[PBEsol on HSE06 geometries] orthorhombic HfO2 [Pca21], C on the O site, charge -1, spin 1/2, on the O site with 4 Hf at a mean 2.18 Å, about C1 symmetry, nucleus: Hf with 6 O at 2.04 to 2.28 Å and 1 C at 2.19 Å, 2.19 Å from the atom with the most spin (remark: the electron may be partly the host's own): N↑ − N↓ in the atom's Voronoi cell = 0.060 electrons
[RPBE] In at the coincidence-site interface joining Mo(001) to TiN(001), 1 solute per 0.79 nm², 8:9 surface unit cell match, twist angle 45°, TiN strain -0.7% and -0.7% (remark: not checked against measurements; an idealized interface, with no sites tried inside the TiN): solute binding energy at the most stable site relative to a substitutional site in bulk Mo, negative if bound = -1.25 eV
[one-shot HSE06 on r²SCAN+rVV10 orbitals and geometries] a free-standing (101) film of 3 cation layers cut from tetragonal (P42/nmc) ZrO2, indexed on a 3.6 × 3.6 × 5.2 Å cell, bare (remark: not checked against measurements): E_surf (mean of both faces) = 1.15 J/m^2, energy difference E − Em (m: bulk monoclinic P21/c phase) = 640.3 meV per cation, ΔE_bulk of the parent phase relative to the m-phase (P21/c) = 96.6 meV per cation
[r²SCAN-D4//ωB97X-D3(BJ)] the gas-phase dissociation SiMe3(OEt) → SiMe3 + OEt (remark: not checked against measurements; a structure keeps a stray imaginary mode): bond dissociation energy at 0 K = 4.68 eV
[r²SCAN ΔSCF] monoclinic HfO2(010) between W(110) electrodes, O atom (bonded to 3 Hf at 2.04 to 2.12 Å; 4.3 Å into the monoclinic HfO2(010) from the electrode's outer plane) in a stack (remark: atoms' shifts narrowly missed their lab check; one small model of the interface; the shift's zero is unsure by a few tenths of an eV): ΔEB(O 1s) relative to the m-HfO2(010) average taken 3–5.5 Å from the metal electrode = -0.30 eV
[r²SCAN] hexagonal GaN, pair made of a H interstitial defect and a H interstitial defect, charge 0, C3v symmetry, atom: the other of the defect's two H, with 1 H as neighbours: largest principal self-force constant with all other atoms frozen = 38.5 eV/Å², middle eigenvalue of the on-site force-constant matrix with all other atoms held fixed = 1.89 eV/Å², on-site force constant along the softest direction (all other atoms fixed) = 1.86 eV/Å², harmonic ZPE(H) − ZPE(D) = 71 meV
[HSE06 (partly with r²SCAN force constants) + T-matrix and Boltzmann transport] bixbyite In2O3 [Ia-3], Nb on the In site, In(C2) site, q = +2, without phonon-carrier scattering, n_def = 1e20 cm⁻³, T = 300 K, RTA (remark: the same calculation in r2SCAN missed its lab check on dopants that give free carriers; the defect's scattering is probably a little low): phonon frequency f_50 at 50% of the accumulated κph = 1.5 THz, phonon mean free path Λ corresponding to a normalized cumulative thermal conductivity of 50% = 120 nm
[ωB97M-V//ωB97X-D3(BJ)] the gas-phase ion-pair formation e⁻ + GaEt2Cl → GaEt2⁺ + Cl⁻ + e⁻ (remark: not checked against measurements): minimum energy thermochemically required for the reaction at 0 K = 6.90 eV